r²SCAN+rVV10 run on film of cubic V3Ge (110) on orthorhombic Si2N2O (110) (remark: this method failed a lab check: work of separation) finished: work of separation = 3.13 J/m²
r²SCAN+rVV10 run on P63/mmc Ru(0001) on P4/mmm FePd(101) finished: work of separation = 4.74 J/m², shortest distance across = 2.64 Å, contact potential = 0.45 eV